crystal & space group & functional & result & measured \\
\hline
tetragonal AlTc & P4/nmm, tetragonal & DFT (r2SCAN) & density 7.42 g/cm³; energy above competing phases 33 meV/atom; cohesive energy 5.39 eV/atom; states at Fermi level 0.16 per eV per atom & - \\
orthorhombic perovskite ZrSrO$_3$ & Pnma, orthorhombic & DFT (r2SCAN) & lattice thermal conductivity along a at 300 K by the Boltzmann equation in r2SCAN 3.81 W/(m K); lattice thermal conductivity along b at 300 K by the Boltzmann equation in r2SCAN 3.93 W/(m K); lattice thermal conductivity along c at 300 K by the Boltzmann equation in r2SCAN 3.70 W/(m K); free path beyond which half of the heat is carried at 300 K by the Boltzmann equation in r2SCAN 20.0 nm; mean lattice thermal conductivity with one isotope of each element at 300 K by the Boltzmann equation in r2SCAN 3.84 W/(m K); share of the heat-carrying phonons' scattering that is by four-phonon collisions at 300 K by the Boltzmann equation in r2SCAN 10.5 % & thermal conductivity 0.0226 W/(cm K) (ceramic, 298.2 K, 88% dense) \\
B3 MgTe & - & AMSET without the carriers' screening of phonons (r2SCAN's bands fitted to HSE06's, with spin-orbit coupling) & share of polar phonons in the pure crystal's scattering of electrons at 600 K 95 %; ratio of the best axis's peak power factor with electrons at 600 K by AMSET to the worst axis's at that doping 1.0; peak power factor with electrons at 600 K by AMSET along the best axis 9.2 μW/(cm K²); conductivity with 10¹⁹ electrons per cm³ at 600 K by AMSET 90 S/cm; mobility with 10¹⁹ electrons per cm³ at 600 K by AMSET 56 cm²/(V s) & - \\
rhombohedral ZnRu$_5$V$_4$ & R$\bar{3}$m, rhombohedral & DFT (r2SCAN) & density 9.68 g/cm³; energy above competing phases 5 meV/atom; cohesive energy 5.52 eV/atom; states at Fermi level 0.75 per eV per atom & - \\